First-principles data

C<sub>6</sub>Ga<sub>3</sub>Hf<sub>10</sub>InSb (P3m1) / DFT (PBEsol) / heat of formation: -0.81 eV/atom
As<sub>2</sub>Mn<sub>2</sub>O<sub>7</sub> (C2/c) / r2SCAN+U / heat of formation: -1.75 eV/atom
Hf<sub>6</sub>N<sub>8</sub>Nb (Fm-3m) / DFT (PBEsol) / heat of formation: -1.73 eV/atom
BeSb<sub>2</sub> (C2/c) / r2SCAN+rVV10 / heat of formation: 0.01 eV/atom
Be<sub>4</sub>KP<sub>3</sub> (R-3m) / r2SCAN meta-GGA / heat of formation: -0.42 eV/atom
Ba<sub>3</sub>S<sub>7</sub>Zr<sub>2</sub> (P4<sub>2</sub>/mnm) / r2SCAN+rVV10 / heat of formation: -2.21 eV/atom
CaSnSiO5 (C2/c) / r2SCAN+rVV10 / heat of formation: -2.81 eV/atom
CoNiSb (F-43m) / r2SCAN meta-GGA / heat of formation: 0.03 eV/atom
BeGe<sub>3</sub>Ni<sub>5</sub> (P6<sub>3</sub>/mcm) / r2SCAN meta-GGA / heat of formation: -0.20 eV/atom
ZrCoGa2 (I4mm) / r2SCAN meta-GGA / heat of formation: -0.51 eV/atom
A15 IrTi<sub>3</sub> / r2SCAN meta-GGA / heat of formation: -0.61 eV/atom
BC<sub>6</sub>Na (P-6) / r2SCAN meta-GGA / heat of formation: -0.07 eV/atom